LuSi (Cmcm) was studied in GGA-PBE, where its cell length a equals 4.151 angstrom, its b equals 10.274 angstrom and its c-axis lattice parameter equals 3.758 angstrom. Experimentally, LuSi (Cmcm) has a = 4.15, c = 3.75 Å (on the paper's own axes).